At the r2SCAN+U level, TiAlGdO5 (Pbam) (remark: the magnetic order is undecided) shows a maximum local magnetic moment of 6.89 μ_B, a magnetisation μ0M of 0.00 T and a lowest energy among non-FM spin configurations, referenced to FM of -1 meV per magnetic atom.
According to DFT-r2SCAN, TaTiS (P4/nmm) has a shear modulus of 51 GPa and an E of 121 GPa.
According to DFT-r2SCAN, LiNbFeSi (F-43m) has a formation energy from the elements of -0.33 eV/atom.
At the DFT-r2SCAN level, TaLuYb2O6 (P21/c) shows a ρ_calc of 10.38 g/cc, an energy relative to competing phases of 48 meV per atom and a cohesive energy per atom of 6.79 eV/atom.